Simulation summary

alpha-Si3N4 (P31c), Gd on Si's site, on the 6c site with 4 N neighbours at a mean 1.74 Å, with the pure elements as reservoirs | r²SCAN with HSE06 band edges (remark: not converged with the cell's size; the guest's 4f shell is frozen; not checked against measurements) | formation energy (E_F = E_g/2) 2.04 eV | most stable charge state with the Fermi level at midgap -1 e
beta-gallium sesquioxide (C2/m), Zn incorporated on the Ga sublattice, Wyckoff letter i, multiplicity 4, first shell of 4 O, mean neighbour distance 1.85 Å, atoms exchanged with the pure elements | rev-vdW-DF2 with HSE06 band edges (remark: not checked against measurements) | formation energy (E_F = E_g/2) 2.41 eV | most stable charge state with the Fermi level at midgap -1 e
wurtzite ZnO (P63mc), interstitial N, with the pure elements as reservoirs | rev-vdW-DF2 with HSE06 band edges (remark: a lower state may be missing; not checked against measurements) | formation energy (E_F = E_g/2) 3.71 eV | most stable charge state with the Fermi level at midgap 1 e
3C-carborundum (F-43m), Rh incorporated on the Si sublattice, atoms exchanged with reservoirs of the pure elements | hybrid DFT (HSE06) (remark: a lower state may be missing; a hybrid suits this metal reservoir poorly; not checked against measurements) | formation energy (E_F = E_g/2) 3.72 eV | most stable charge state with the Fermi level at midgap 1 e | defect formation energy of the +1 charge state for E_F at the valence band edge 2.60 eV | defect formation energy of the 0 charge state for E_F at the valence band edge 4.29 eV | defect formation energy of the -1 charge state for E_F at the valence band edge 6.47 eV
germanium (Ge), substitutional Au, atoms exchanged with reservoirs of the pure elements | r²SCAN with HSE06 band edges (remark: an unsure finite-size correction; not checked against measurements) | formation energy (E_F = E_g/2) 1.24 eV | most stable charge state with the Fermi level at midgap -1 e
cubic dysprosium sesquioxide, As incorporated on the Dy sublattice, at the 8a Wyckoff position, CN = 6 (O), d_avg = 2.28 Å, Δμ_i = 0 for all exchanged species, referenced to the pure elements | r²SCAN with HSE06 band edges (remark: the guest's 4f shell is frozen; not checked against measurements) | formation energy (E_F = E_g/2) 7.48 eV | most stable charge state with the Fermi level at midgap 0.00 e
B20 ruthenium monosilicide, Ni interstitial, atoms exchanged with reservoirs of the pure elements | r²SCAN with HSE06 band edges (remark: an unsure finite-size correction; a lower state may be missing; not checked against measurements) | formation energy (E_F = E_g/2) 2.77 eV | most stable charge state with the Fermi level at midgap 0.00 e
2H-MoTe2 (P63/mmc), interstitial Mg, with the pure elements as reservoirs | r²SCAN+rVV10 with HSE06 band edges (remark: a lower state may be missing; not checked against measurements) | formation energy (E_F = E_g/2) 0.41 eV | most stable charge state with the Fermi level at midgap 2 e